DFT results

Q: What does HSE06 give for As₂Bi₂KRb₃Sr₄ (Imm2, #44)?
A: The formation energy is -0.82 eV/atom.

Q: What does SevenNet-0+D3(BJ) (machine-learned potential) give for BaO₆S₂ (R3, #146)?
A: The formation energy is -1.86 eV/atom.

Task: estimate the PBEsol result for Be₅Zr (P6/mmm, #191).
Answer: formation energy -0.25 eV/atom

Q: What does AM05 give for CrNi (Pmma, #51)?
A: The formation energy is 0.02 eV/atom.

Q: What does HSE06 give for HfNiSi₃Ti (Amm2, #38)?
A: The formation energy is -0.50 eV/atom.

Q: What does PET-OMAD-S (machine-learned potential) give for Al2AsSb (P3m1)?
A: The formation energy is -0.24 eV/atom.

Q: What does r2SCAN give for Cl₅FKNa₂Pd (Cm, #8)?
A: The formation energy is -1.60 eV/atom.

Q: What does HSE06 give for Ta2FeCoNi4 (Cmmm) (remark: doubtful: the cell isn't fully relaxed)?
A: The formation energy is -0.18 eV/atom.

Task: estimate the PET-OMAD-S (machine-learned potential) result for InAl4N5 (Imm2).
Answer: formation energy -1.15 eV/atom

Task: estimate the r2SCAN+rVV10 result for Be3ZnAt8 (C2) (remark: doubtful: it includes the strain energy of another functional's geometry).
Answer: formation energy -0.65 eV/atom

Q: What does WC give for alpha-Si3N4 (P31c) (remark: doubtful: it includes the strain energy of another functional's geometry)?
A: The formation energy is -1.16 eV/atom.
In experiments on it, the formation enthalpy is -850.9 kJ/mol (α).

Q: What does HSE06 give for Br₂CaH₄Se₂ (C2/m, #12)?
A: The formation energy is -0.72 eV/atom.